compound	symmetry	theory	remark	result
RaMg2H6	P4/mmm	r²SCAN	-	avg. Bader vol. (Ra) 26.9 Å3; avg. Bader vol. (Mg) 6.5 Å3; avg. Bader vol. (H) 14.3 Å3
SnLa₂CaC	P4/mmm	r²SCAN	metallic, and in good metals electrons carry most of the heat	bulk modulus divided by modulus of rigidity 1.34; longitudinal sound velocity 4.72 km s⁻¹; shear sound velocity 2.89 km s⁻¹; mean sound velocity vm 3.19 km s⁻¹; T_Debye 315 K; κ_min 0.64 W/m-K
SbOF	P2₁/c	r2SCAN+rVV10 shifted to the HSE06 gap	-	n (λ = 589 nm, E nearly ⊥ bc) 2.02; index of refraction along b at a wavelength of 589 nm 2.10; principal refractive index at 589 nm (axis inclined 5° to c) 2.22
Al₂Au₂MgSc	P3̄m1	r²SCAN	-	3d-projected electron count per Sc site in the occupied bands 2.0; Sc 3d-band center vs. EF (occupied states) -2.13 eV; 5d-projected electron count per Au site in the occupied bands 9.6; Au 5d-band center vs. EF (occupied states) -5.60 eV; 3p-projected electron count per Al site in the occupied bands 2.8; Al 3p-band center vs. EF (occupied states) -3.24 eV
Ce₂BaK₃O₆	C2/m	r2SCAN+U	-	electronic density of states at the Fermi level N(EF) 0.76 per eV per atom
Ag2CuSiSe4	I-4	r²SCAN	-	mean Bader charge on silver atoms 0.37 e; mean Bader charge on copper atoms 0.49 e; mean Bader charge on silicon atoms 2.13 e; mean Bader charge on selenium atoms -0.84 e
ThY₂Si₄	Immm	r²SCAN	-	formation energy -0.80 eV/atom
GaMn₆MgGe₅	Cm	r²SCAN	-	stiffness matrix element C46 -1.1 GPa
ZnAu₂La₂	P4/mbm	r²SCAN	-	D(EF) with spin-orbit interaction 0.84 per eV per atom
C₂H₈N₂S₂Zn₂	Pbca	r2SCAN+rVV10	-	hole effective mass along the c axis 1.4 m_e; a-axis hole mass mh,a 1.6 m_e; hole effective mass along [010] 19 m_e
Na2MnCl4	Cmmm	r2SCAN+U+rVV10	-	nearest-neighbour Mn–Cl distance 2.54 Å; nearest-neighbour Na–Cl distance 2.75 Å
Ir₆ZrSi₄	P6̄m2	r²SCAN	-	EFG Vzz (Zr) -6.00 ×10²¹ V/m²; Zr-site field-gradient asymmetry parameter 0.00; unsigned quadrupole coupling constant (QCC) of Zr 25.5 MHz; max. NQR freq. (Zr) 7.66 MHz